crystal & symmetry & system & functional & remark & result \\
\hline
gaseous TeCl(NHtBu) & - & name: (tert-butylamido)chlorotellurium & ωB97M-V//ωB97X-D3(BJ) & the ion is at best metastable & change in the cation's energy on relaxing from the neutral's geometry -0.39 eV \\
protonolysis reaction Hf(CH₃O)₄(g) + HI(g) → Hf(CH₃O)₃I(g) + CH₃OH(g) & - & - & PBE0-D3(BJ)//ωB97X-D3(BJ) & the same calculation in ωB97M-V missed its lab check on activation energies & activation enthalpy at 298 K (from separated reactants, singlet path) -19.3 kJ/mol \\
WOF₄ adsorbed on (112)-oriented, Si-terminated tetragonal WSi₂ after prior adsorption of 14.5 F atoms/nm² & - & surface cell area 1.24 nm² & optB88-vdW//rev-vdW-DF2 & the same calculation in rev-vdW-DF2 missed its lab check on clean surfaces; the surface itself rearranges; the layer has a lower arrangement that the search missed; may include a further rebuilding of the surface & adsorption energy (negative if bound) -0.66 eV \\
monoclinic HfO₂ & P2₁/c, #14 & (W_Hf + Ca_Hf) complex, charge -2, spin 1, about C1 symmetry, nucleus: Ca with 7 O at 2.20 to 2.42 Å, part of the defect, 3.29 Å from the atom with the most spin & DFT-HSE06 & the isotropic part lacks core polarization & isotropic ⁴³Ca hyperfine coupling a -0.76 MHz; axial ⁴³Ca hyperfine coupling b (A∥ = a + 2b) -0.16 MHz \\
amorphous HfO2 on amorphous In2O3 & - & Hf atom (bonded to 6 O at 2.01 to 2.60 Å; 2.4 Å from the defect's centre; 0.6 Å into the amorphous HfO2 from the interface) at an O vacancy (charge +2; at the interface) in a stack & HSE06 ΔSCF & atoms' shifts narrowly missed their lab check; one small model of the interface; includes a wider rearrangement of the stack; the frozen core made Hf's shifts 21% too large in test molecules & core-level Hf 4f binding-energy shift (relative to the mean line inside the amorphous HfO2 without the defect) 0.41 eV \\
bixbyite-type Y₂O₃(111) prehydroxylated with 3.1 OH/nm² in bridge sites, after uptake of 4.1 HCl/nm² & - & 1.94 nm² surface cell & rev-vdW-DF2//r2SCAN+rVV10 & a rebuilt layer, which a real surface needn't reach & shift of the vacuum level from the unmodified surface (against the potential deep in the slab) 0.95 eV \\
α-As₂Se₃ & - & Ca_As center, Wyckoff position 4e, coordinated by 3 Se at 2.42 Å on average & DFT-HSE06 & not checked against measurements & transition level above valence band (+1/-1) 0.91 eV; transition level below conduction band (+1/-1) 1.13 eV \\
Al(CH₃)(ads) on (Al,Ir)-terminated IrAl(110) with preadsorbed Al (9.8 nm⁻²) & - & surface cell area 1.02 nm² & RPBE//rev-vdW-DF2 & the same calculation in rev-vdW-DF2 missed its lab check on clean surfaces; an adsorbed state may be short-lived; the search may have missed a lower arrangement of the layer & formation energy (against Al(s), CH4(g) and H2(g)) 0.03 eV; change in adsorption energy from the clean surface (positive if weaker) 1.02 eV \\
amorphous gallium zinc oxide with an atomic Ga:Zn ratio of 1:1 & - & O atom (bonded to 2 Ga and 2 Zn at 1.85 to 2.09 Å), quenched sample no. 4, free of defects & r2SCAN with semicore states & such values missed their lab check; a learned potential made the glass & quadrupole coupling C_Q of ¹⁷O -3.10 MHz \\
gas-phase oxidative addition Ir(hfac)(CO) + CH₃OH → IrH(CH₃O)(hfac)(CO), hfac = 1,1,1,5,5,5-hexafluoropentane-2,4-dionate & - & hfac: hexafluoroacetylacetonate & ωB97X-D3(BJ) & - & activation entropy at 298 K and 1 bar (from separated reactants, singlet path) -174.0 J/(mol K); zero-point contribution to the activation enthalpy (from separated reactants, singlet path) -5.2 kJ/mol \\
amorphous indium zinc oxide with an atomic In:Zn ratio of 2:1 & - & O atom (bonded to 2 In and 2 Zn; 3.54 Å from the defect) (the lower in coupling of 2 such) at an O vacancy holding two H (charge +2; as one H on metal and a hydroxyl; the missing O was bonded to 4 In; nearest metals In at 2.1 Å, In at 2.3 Å, In at 2.3 Å, In at 2.7 Å and Zn at 3.7 Å) & LAK on r2SCAN geometries & such values missed their lab check; a learned potential made the glass & quadrupole coupling C_Q of ¹⁷O -1.96 MHz \\
bare W(110) & - & surface W atom (bonded to H and 10 W, and to C of the adsorbate; level with the adsorbate-free surface's top heavy atom) beside intact adsorbed (benzene)(1,3-cyclohexadiene)ruthenium, coverage 0.88 per nm² & r2SCAN on r2SCAN+rVV10 geometries & partly dissociated, with a bond stretched by over 18% & Bader charge of W (ground state) 0.18 e; Bader charge of W (with the core hole, counting its charge) -0.42 e \\
Mo(NH₂)(CO)₄* decomposition to Mo(NH)(CO)₄* + H* over Mo/N-terminated β-Mo₂N(001) & - & - & optB88-vdW//rev-vdW-DF2 & the same calculation in rev-vdW-DF2 missed its lab check; a ligand is bound by another atom than usual; the barrier may be far too high, as the path may not begin at the reactant's lowest pose & activation barrier from the adsorbed reactant 1.62 eV \\
wurtzite GaN & P6₃mc, #186 & (Vac_N + Fe_Ga) complex, total magnetic moment 5 μB for q = +1 and 4 μB for q = 0 & DFT-HSE06 & such barriers missed their lab check, and real ones can be far lower & Marcus capture barrier (electron capture at charge +1) 0.64 eV; classical capture barrier from the configuration-coordinate curves (hole capture at charge 0) 0.51 eV; Marcus capture barrier (hole capture at charge 0) 0.50 eV \\
(101) surface of α-cristobalite SiO₂ with 4.9 Q³ silanols/nm² & - & band of the rock of CH3 bonded to O (2 modes per cell) at the reacting site after the step O-HfCl3* + MeOH → O-HfCl2(OMe)* + HCl (earlier: HfCl4 binds at O-H and loses Cl as HCl), cell area 1.6 nm² & DFT-PBEsol & not checked against measurements; the product may have lower forms & infrared intensity (per cell, field normal to the surface) 3.5 km/mol \\
short-circuited TiN(111)/Al₀.₆₇Sc₀.₃₃N(0001)/TiN(111) capacitor with a wurtzite film and Ti-terminated electrodes & - & 8 cation planes thick, ordered alloy with zigzag chains of the rarer cation, rock-salt TiN strained to fit the film, abrupt single-domain model, with Pt in place of the metal of the electrode's first plane at its top interface & PBEsol on r2SCAN+rVV10 geometries & not checked against measurements; the electrode is strained by up to 5.6%; an electrode reconstructed; such voltages were far off in lab checks, mostly with the wrong sign & built-in voltage (top electron barrier minus bottom, at zero displacement field) 0.71 V \\